Computed values

formula; system; method; remark; segregation energy ΔE_seg from a bulk Ru substitutional site (negative if bound) [eV]
Zr solute at the (10-12)[1-210] symmetrical tilt grain boundary in hcp Ru; substituting for Ru 1.9 Å from the boundary plane, one solute atom per 0.69 nm²; DFT (r2SCAN); this method missed its lab check; -0.16